First-principles data

Compound & Symmetry & System & experiment & Theory & Remark & Result \\
\hline
BaSrTi2O6 & P4/mmm & +1% uniaxial strain along [001] & - & r2SCAN+D3(BJ) & doubtful & direction-averaged hole mass m_h (harmonic mean) 1.183 m_0 \\
ordered WS1.5Se0.5 & - & freestanding sheet & - & PBE & - & direction-averaged hole mass m_h (harmonic mean) 0.425 m_0 \\
zinc-blende CdS & - & - & CdS (phase not stated): hole mass = 0.8 m_e (weighted average) & PBEsol & - & direction-averaged hole mass m_h (harmonic mean) 0.270 m_0 \\
LuNbO4 & Cmmm & same cell size and shape as LaNbO4 & - & PBE & - & direction-averaged hole mass m_h (harmonic mean) 3.820 m_0 \\
WMoS2Se2 & Pm & (001) in-plane biaxial strain of -1.5% & - & r2SCAN+D3(BJ) & - & direction-averaged hole mass m_h (harmonic mean) 0.859 m_0; strain energy per atom 7.488 meV atom⁻¹; average in-plane normal stress (+ tensile, − compressive) -4.155 GPa \\
MoS2 & - & freestanding sheet, biaxially strained in plane by -2.4% & - & PBE & - & direction-averaged hole mass m_h (harmonic mean) 0.613 m_0; strain energy per atom 18.90 meV atom⁻¹; average in-plane stress (tensile positive) -4.355 N/m \\
KYHf2O6 & Amm2 & - & - & PBEsol & - & direction-averaged hole mass m_h (harmonic mean) 1.567 m_0 \\
CdBiS2Cl & Pnma & (100) in-plane biaxial strain of -3% & - & PBEsol & - & direction-averaged hole mass m_h (harmonic mean) 3.479 m_0; strain energy per atom 9.088 meV atom⁻¹; average in-plane normal stress (+ tensile, − compressive) -2.024 GPa \\
β-Zr2N2S & - & - & - & PBE & - & direction-averaged hole mass m_h (harmonic mean) 0.474 m_0 \\
ordered AlAs0.5Sb0.5 & P-4m2 & - & - & PBEsol & - & direction-averaged hole mass m_h (harmonic mean) 0.192 m_0; G_VRH 33.44 GPa; VRH-averaged elastic modulus E 85.04 GPa; elastic stiffness constant C11 113.5 GPa; elastic stiffness constant C12 26.34 GPa \\
Ba2InTaO6 & P4/mmm & - & - & PBE & doubtful & direction-averaged hole mass m_h (harmonic mean) 0.659 m_0 \\
In2AlGaSSe3 & P3m1 & +0.8% uniaxial strain along [1-100] & - & PBE+D3(BJ) & - & direction-averaged hole mass m_h (harmonic mean) 0.237 m_0; strain energy per atom 0.333 meV atom⁻¹; longitudinal stress in uniaxial tension (+) or compression (−) 0.548 GPa \\
ordered Ga0.2Al0.8As & Cm & -2% [001] uniaxial strain & - & PBEsol & - & direction-averaged hole mass m_h (harmonic mean) 0.213 m_0; strain energy per atom 3.615 meV atom⁻¹; longitudinal stress in uniaxial tension (+) or compression (−) -2.499 GPa \\
Ga5AlN6 & R3 & - & - & TPSS & - & direction-averaged hole mass m_h (harmonic mean) 0.444 m_0 \\
rock-salt LiCl & Fm-3m & (001) in-plane biaxial strain of -2% & - & WC & - & direction-averaged hole mass m_h (harmonic mean) 1.051 m_0 \\
Al2TaSbO8 & P2 & - & - & r2SCAN+rVV10 & doubtful & direction-averaged hole mass m_h (harmonic mean) 1.613 m_0 \\